First-principles data

- epsilon1-Cu3Ge (Pmmn), dilute Se solute: DFT-r2SCAN E_sol(Se_Ge) 0.60 eV, ΔH_sol(Se on Ge site) at saturation 1.22 eV, Se_Ge defect relaxation volume ΔV_rel 4.7 Å3, Se_Ge–vacancy binding energy 0.30 eV